Simulation summary

| Formula | Symmetry | Method | Result |
|---|---|---|---|
| EuCuAs | P6₃/mmc | r²SCAN | magnitude of C_Q(Cu) 44.4 MHz; highest Cu NQR frequency 22.2 MHz; electric field gradient V_zz at As -4.98 ×10²¹ V/m²; electric field gradient asymmetry η at the arsenic nucleus 0.00; magnitude of C_Q(As) 37.5 MHz; highest As NQR frequency 18.7 MHz |
| RbH₂SeI | Pmma | r2SCAN+rVV10 | magnitude of C_Q(H) 0.102 MHz; highest H NQR frequency 0.080 MHz; electric field gradient V_zz at Se -45.4 ×10²¹ V/m²; electric field gradient asymmetry η at the selenium nucleus 0.54; electric field gradient V_zz at I -4.31 ×10²¹ V/m²; electric field gradient asymmetry η at the iodine nucleus 0.59 |
| MgCo2Al3 | P4/mmm | r²SCAN | magnitude of C_Q(Co) 6.29 MHz; highest Co NQR frequency 1.35 MHz |
| stannite Cu2ZnSiS4 | I-42m | r²SCAN | magnitude of C_Q(S) 16.4 MHz; highest S NQR frequency 8.47 MHz |
| SrNb(BO3)2 | P-1 | r²SCAN | magnitude of C_Q(Nb) 62.4 MHz; highest Nb NQR frequency 10.3 MHz; electric field gradient V_zz at B 2.70 ×10²¹ V/m²; electric field gradient asymmetry η at the boron nucleus 0.19; magnitude of C_Q(B) 2.65 MHz; highest B NQR frequency 1.33 MHz |
| BaCa₃Ni | Pmn2₁ | r2SCAN+rVV10 | magnitude of C_Q(Ni) 14.1 MHz; highest Ni NQR frequency 7.10 MHz |
| NiZrTeO₆ | P3̄1c | r2SCAN+U | magnitude of C_Q(O) 6.81 MHz; highest O NQR frequency 1.96 MHz |
| Cs₂Th(BO₃)₂ | R3̄m | r²SCAN | magnitude of C_Q(Th) 911 MHz; highest Th NQR frequency 273 MHz; electric field gradient V_zz at B 2.65 ×10²¹ V/m²; electric field gradient asymmetry η at the boron nucleus 0.00; magnitude of C_Q(B) 2.60 MHz; highest B NQR frequency 1.30 MHz |
| BaCa2MnCl8 | P2/m | r2SCAN+U+rVV10 | magnitude of C_Q(Ca) 1.11 MHz; highest Ca NQR frequency 0.238 MHz; electric field gradient V_zz at Mn 2.35 ×10²¹ V/m²; electric field gradient asymmetry η at the manganese nucleus 0.32; magnitude of C_Q(Mn) 18.7 MHz; highest Mn NQR frequency 5.51 MHz |
| Cs₂Gd₂Bi₂S | I4/mmm | r2SCAN+rVV10 | magnitude of C_Q(Gd) 497 MHz; highest Gd NQR frequency 286 MHz; electric field gradient V_zz at Bi -6.75 ×10²¹ V/m²; electric field gradient asymmetry η at the bismuth nucleus 0.00; magnitude of C_Q(Bi) 68.9 MHz; highest Bi NQR frequency 11.5 MHz |
| SrPd₂Bi | Pna2₁ | r²SCAN | magnitude of C_Q(Bi) 321 MHz; highest Bi NQR frequency 52.4 MHz |
| Mg2Cu3Ge | P63/mmc | r²SCAN | magnitude of C_Q(Cu) 18.7 MHz; highest Cu NQR frequency 9.43 MHz; electric field gradient V_zz at Ge -5.18 ×10²¹ V/m²; electric field gradient asymmetry η at the germanium nucleus 0.00; magnitude of C_Q(Ge) 24.5 MHz; highest Ge NQR frequency 4.09 MHz |
| NaVWO₆ | Cm | r²SCAN | magnitude of C_Q(V) 5.19 MHz; highest V NQR frequency 1.10 MHz; electric field gradient V_zz at W -15.9 ×10²¹ V/m²; electric field gradient asymmetry η at the tungsten nucleus 0.71 |
| Ni₄Rh₃Zn | I4/mmm | r²SCAN | magnitude of C_Q(Zn) 9.14 MHz; highest Zn NQR frequency 2.74 MHz |
| Nb₂VRu₅ | Pbam | r²SCAN | magnitude of C_Q(V) 4.18 MHz; highest V NQR frequency 0.868 MHz |
| Zr₂Mo₃Ir | P6₃/mmc | r²SCAN | magnitude of C_Q(Mo) 4.06 MHz; highest Mo NQR frequency 1.22 MHz |
| SrCaIrGa | R3m | r2SCAN+rVV10 | magnitude of C_Q(Ca) 0.193 MHz; highest Ca NQR frequency 0.041 MHz; electric field gradient V_zz at Ga 12.6 ×10²¹ V/m²; electric field gradient asymmetry η at the gallium nucleus 0.00; magnitude of C_Q(Ga) 52.3 MHz; highest Ga NQR frequency 26.1 MHz |
| MoO(OH) | P21/m | r2SCAN+U+rVV10 | magnitude of C_Q(H) 0.114 MHz; highest H NQR frequency 0.086 MHz |
| LaCuPBr | R3̄m | r2SCAN+rVV10 | magnitude of C_Q(Cu) 5.89 MHz; highest Cu NQR frequency 2.95 MHz; electric field gradient V_zz at P -0.141 ×10²¹ V/m²; electric field gradient asymmetry η at the phosphorus nucleus 0.00; electric field gradient V_zz at Br 0.86 ×10²¹ V/m²; electric field gradient asymmetry η at the bromine nucleus 0.00 |
| BaLa₃(BO₃)₄ | R32 | r²SCAN | magnitude of C_Q(La) 48.6 MHz; highest La NQR frequency 10.4 MHz |
| Cs₄MgCl₆ | R3̄c | r2SCAN+rVV10 | magnitude of C_Q(Cl) 9.15 MHz; highest Cl NQR frequency 4.60 MHz |
| BaGeN₂ | I4̄2d | r²SCAN | magnitude of C_Q(Ge) 16.4 MHz; highest Ge NQR frequency 2.74 MHz; electric field gradient V_zz at N 5.12 ×10²¹ V/m²; electric field gradient asymmetry η at the nitrogen nucleus 0.09; magnitude of C_Q(N) 2.53 MHz; highest N NQR frequency 1.96 MHz |
| Na₂EuP₄O₁₂ | P4/nbm | r²SCAN | magnitude of C_Q(Eu) 92.0 MHz; highest Eu NQR frequency 27.6 MHz; electric field gradient V_zz at P -8.13 ×10²¹ V/m²; electric field gradient asymmetry η at the phosphorus nucleus 0.60 |
| MgZn₆Ga₆ | P6/mmm | r²SCAN | magnitude of C_Q(Zn) 6.17 MHz; highest Zn NQR frequency 1.69 MHz |